interstitial Ti in amorphous Al3O3N, mean over cells' lowest sites by PBEsol on r²SCAN geometries (remark: not checked against measurements; a learned potential made the glass; an electronic state is unsure) -> (3+/2+) CTL above the VBM 1.74 eV
an extra Rh atom in borophosphosilicate glass with three B and two P to 14 Si, mean over cells' lowest sites by PBEsol on r²SCAN geometries (remark: not checked against measurements; the glass is a bond-switching model; inside a band) -> (3+/2+) CTL above the VBM -0.33 eV
tetragonal ordered In0.5Al0.5P in P-4m2, Ir-on-In substitution by DD-RSH-CAM (remark: spin-orbit coupling matters here, and is left out; less sure for a partly filled d or f shell; a charge may not be stable) -> (2+/+) CTL above the VBM 0.24 eV, (2+/+) CTL below the CBM 2.13 eV
β-Ga2O3 in C2/m, defect pair of a S-on-O substitution and the O vacancy, on the O site with 3 Ga neighbours at a mean 1.91 Å and the O site with 4 Ga neighbours at a mean 2.01 Å, net spin 1 μB at charge +3 and 0 μB at charge +2 by HSE (remark: one charge is never the lowest (negative U); the same atoms are lower as another defect; the pair isn't bound at some charges) -> (3+/2+) CTL above the VBM 0.44 eV, (3+/2+) CTL below the CBM 3.77 eV
MgZnO2 in Pmc21, N on O's site, an ordered alloy, on the 2a site with 2 Mg + 2 Zn neighbours at a mean 1.98 Å by G₀W₀@r²SCAN + r²SCAN relaxation energies (remark: the host's gap may be too narrow; not converged with the cell's size; not checked against measurements) -> (0/-) CTL above the VBM 2.86 eV
orthorhombic Sb2Se3, Be-on-Sb substitution, on the 4c site with 6 Se neighbours at a mean 2.95 Å by DD-RSH-CAM (remark: this method missed its lab check) -> (+/-) CTL above the VBM 0.52 eV, (+/-) CTL below the CBM 0.85 eV
tetragonal SnO, O vacancy, net spin 0 μB at charge +2 and 1 μB at charge +1 by r²SCAN (remark: one charge is never the lowest (negative U); this method missed its lab check) -> (2+/+) CTL above the VBM 0.10 eV, (2+/+) CTL below the CBM 0.26 eV
Aurivillius-phase SrBi2Ta2O9 in Cmc21, Ru-on-Bi substitution by HSE (remark: less sure for a partly filled d or f shell; the host's gap is unsure) -> (+/0) CTL above the VBM 2.20 eV, (+/0) CTL below the CBM 1.56 eV, (0/-) CTL above the VBM 2.98 eV, (0/-) CTL below the CBM 0.77 eV